Simulation summary

formula  space group  theory  remark  formation energy from the elements [eV/atom]
Pt2Ni3Pd3Ge4Si4  I4mm  vdW-DF-C09  doubtful: it includes the strain energy of another functional's geometry  -0.40